Calculated properties

According to CCSD(T)//ωB97X-D3(BJ), the gas-phase dissociative electron attachment e⁻ + SnHMe → SnH⁻ + CH3 (remark: not checked against measurements) has a thermodynamic threshold energy at 0 K of 1.13 eV.

According to CCSD(T)//ωB97X-D3(BJ), the gas-phase ion-pair formation e⁻ + SiH2(SiMe3) → SiH(SiMe3)⁺ + H⁻ + e⁻ (remark: not checked against measurements) has a thermodynamic threshold energy at 0 K of 9.94 eV.

According to r2SCAN-D4//ωB97X-D3(BJ), the gas-phase dissociative electron attachment e⁻ + AlH2(OiPr) → AlH(OiPr) + H⁻ (remark: not checked against measurements) has a thermodynamic threshold energy at 0 K of 2.72 eV.

At the B2GP-PLYP-D3(BJ)//ωB97X-D3(BJ) level, the dipolar dissociation (DD) channel e⁻ + SiOF2 → O⁻ + [SiF2]⁺ + e⁻ (gas phase) (remark: not checked against measurements) shows a thermodynamic threshold energy at 0 K of 14.49 eV.

At the r2SCAN-D4//ωB97X-D3(BJ) level, the gas-phase ion-pair formation e⁻ + YCp3 → YCp2⁺ + Cp⁻ + e⁻ (remark: not checked against measurements) shows a thermodynamic threshold energy at 0 K of 6.98 eV.

At the r2SCAN-D4//ωB97X-D3(BJ) level, the gas-phase dissociative ionization e⁻ + SbCl2(SMe) → SbCl(SMe)⁺ + Cl + 2 e⁻ (remark: not checked against measurements) shows a thermodynamic threshold energy at 0 K of 10.83 eV.

At the r2SCAN-D4//ωB97X-D3(BJ) level, the gas-phase electron-impact dissociative ionization CFBr + e⁻ → F⁺ + CBr + 2e⁻ shows a thermodynamic threshold energy at 0 K of 22.52 eV.

According to r2SCAN-D4//ωB97X-D3(BJ), the gas-phase ion-pair formation e⁻ + Ti(MeCp)F3 → Ti(MeCp)F2⁺ + F⁻ + e⁻ (remark: not checked against measurements) has a thermodynamic threshold energy at 0 K of 9.71 eV.

According to ωB97M-V//ωB97X-D3(BJ), the gas-phase dissociative ionization e⁻ + Fe(C4H6) → Fe⁺ + 1,3-C4H6 + 2 e⁻ (ligand: butadiene) (remark: not checked against measurements; a ground state's spin is unsure) has a thermodynamic threshold energy at 0 K of 8.81 eV.

At the r2SCAN-D4//ωB97X-D3(BJ) level, non-resonant production of the Pd⁺/H⁻ ion pair by electron impact on gaseous PdH (remark: not checked against measurements; includes a large, rough spin-orbit shift) shows a thermodynamic threshold energy at 0 K of 10.28 eV.

According to PBE0-D3(BJ)//ωB97X-D3(BJ), the dipolar dissociation (DD) channel e⁻ + CF2Cl → Cl⁻ + [CF2]⁺ + e⁻ (gas phase) (remark: not checked against measurements) has a thermodynamic threshold energy at 0 K of 10.00 eV.

At the r2SCAN-D4//ωB97X-D3(BJ) level, the gas-phase dissociative ionization e⁻ + Si(nBu)F2 → SiF2 + nBu⁺ (rearranged) + 2 e⁻ (remark: not checked against measurements) shows a thermodynamic threshold energy at 0 K of 8.87 eV.

At the CCSD(T)//ωB97X-D3(BJ) level, the gas-phase ion-pair formation e⁻ + BMe2 → BMe⁺ + CH3⁻ + e⁻ (remark: not checked against measurements) shows a thermodynamic threshold energy at 0 K of 11.86 eV.

According to CCSD(T)//ωB97X-D3(BJ), the gas-phase dissociative ionization e⁻ + B(allyl)Me2 → B(allyl)Me⁺ + CH3 + 2 e⁻ (remark: not checked against measurements) has a thermodynamic threshold energy at 0 K of 10.45 eV.

At the B2GP-PLYP-D3(BJ)//ωB97X-D3(BJ) level, the gas-phase dissociative electron attachment e⁻ + ZrCl2(OEt) → ZrCl2 + OEt⁻ (remark: not checked against measurements) shows a thermodynamic threshold energy at 0 K of 3.77 eV.

According to ωB97M-V//ωB97X-D3(BJ), the gas-phase dissociative electron attachment e⁻ + SiH2I2 → SiHI2⁻ + H (remark: not checked against measurements) has a thermodynamic threshold energy at 0 K of 0.82 eV.